Calculated properties

| Formula | Case | Functional | Remark | Result |
|---|---|---|---|---|
| clean monoclinic HfO2(-111) surface | surface Hf atom (bonded to 6 O, and to N of the adsorbate; 0.9 Å below the adsorbate-free surface's top heavy atom) beside reacted SiH2(NHtBu)2 (split into C4H12NSi (on Hf and O) and C4H10N (on Hf)), areal coverage of 0.76 per square nanometer | PBEsol ΔSCF on r2SCAN+rVV10 geometries | its lab check passed, but had no case like this; its calibration, in a metal, may not carry over; other products may be lower; less sure for a transition metal in a compound | Hf 4f7/2 binding energy (referenced to the vacuum level of the adsorbate-free surface, calibrated to one measured line) 21.49 eV |
| Ru(0001) with 1 ML of H in fcc sites | Hf atom (in C11H24HfN3, which has no bond to the surface; bonded to 3 N and 5 C) of reacted HfCp(NMe2)3 (turned into C11H24HfN3 (with H from the slab, with no bond to the surface)), areal coverage of 0.99 per square nanometer | PBEsol ΔSCF on r2SCAN+rVV10 geometries | its lab check passed, but had no case like this; its calibration, in a metal, may not carry over; other products may be lower; the hole is probably overscreened in this small cell; a charge-transfer final state, so the main line may lie higher; less sure for a transition metal in a compound | binding energy Eb of the hafnium 4f7/2 level with respect to the Fermi energy after calibration to one experimental line 16.23 eV |
| uncovered (111) face of CoSi2 with a terminal silicon–cobalt–silicon trilayer | Hf atom (bonded to 3 N and 5 C) of intact adsorbed HfCp(NMe2)3, areal coverage of 0.91 per square nanometer | RPBE ΔSCF on r2SCAN+rVV10 geometries | its lab check passed, but had no case like this; its calibration, in a metal, may not carry over; less sure for a transition metal in a compound | binding energy Eb of the hafnium 4f7/2 level with respect to the Fermi energy after calibration to one experimental line 16.42 eV |
| hydroxylated α-cristobalite SiO2(101) (single silanols, 4.9 OH/nm²) | Hf atom (in C6H18HfMgN3O; bonded to O and 3 N) of the adsorbed product of the step Mg-O-H* + Hf(NMe2)4 → Mg-O-Hf(NMe2)3* + HNMe2 (earlier: MgCp2 binds at O-H and loses Cp as CpH, then H2O replaces the grafted group's Cp with OH, releasing CpH), areal coverage of 0.61 per square nanometer | r2SCAN ΔSCF on r2SCAN+rVV10 geometries | its lab check passed, but had no case like this; its calibration, in a metal, may not carry over; the product may have lower forms; less sure for a transition metal in a compound | Hf 4f7/2 binding energy (referenced to the vacuum level of the adsorbate-free surface, calibrated to one measured line) 20.90 eV |
| clean (110) surface of molybdenum | Hf atom (bonded to 3 N and 5 C) of intact adsorbed HfCp(NMe2)3, areal coverage of 0.89 per square nanometer | RPBE ΔSCF on r2SCAN+rVV10 geometries | its lab check passed, but had no case like this; its calibration, in a metal, may not carry over; less sure for a transition metal in a compound | binding energy Eb of the hafnium 4f7/2 level with respect to the Fermi energy after calibration to one experimental line 15.65 eV |
| (0001)-oriented β-Si3N4 with surface concentrations of 6.0 × 10¹⁴ NH2/cm² and 6.0 × 10¹⁴ NH/cm² | Hf atom (in C13H17HfO; bonded to O and 10 C, and to N of the surface) of the adsorbed product of the step N-H* + Hf(MeCp)2Me(OMe) → N-Hf(MeCp)2(OMe)* + CH4, areal coverage of 0.67 per square nanometer | PBEsol ΔSCF on r2SCAN+rVV10 geometries | its lab check passed, but had no case like this; its calibration, in a metal, may not carry over; the product may have lower forms; less sure for a transition metal in a compound | Hf 4f7/2 binding energy (referenced to the vacuum level of the adsorbate-free surface, calibrated to one measured line) 19.97 eV |
| 0.25 ML O(fcc)/Ir(111)-(2×2) | Hf atom (bonded to 3 N and 5 C, and to O of the surface) of intact adsorbed HfCp(NMe2)3, areal coverage of 0.98 per square nanometer | RPBE ΔSCF on r2SCAN+rVV10 geometries | its lab check passed, but had no case like this; its calibration, in a metal, may not carry over; less sure for a transition metal in a compound | binding energy Eb of the hafnium 4f7/2 level with respect to the Fermi energy after calibration to one experimental line 15.41 eV |
| Si-face 4H-SiC(0001) with 1 ML of H in on-top sites | Hf atom (in C6H18HfN3; bonded to 3 N, and to Si of the surface) of the adsorbed product of the step Si-H* + Hf(NMe2)4 → Si-Hf(NMe2)3* + HNMe2, areal coverage of 1.02 per square nanometer | PBEsol ΔSCF on r2SCAN+rVV10 geometries | its lab check passed, but had no case like this; its calibration, in a metal, may not carry over; the product may have lower forms; less sure for a transition metal in a compound | Hf 4f7/2 binding energy (referenced to the vacuum level of the adsorbate-free surface, calibrated to one measured line) 20.36 eV |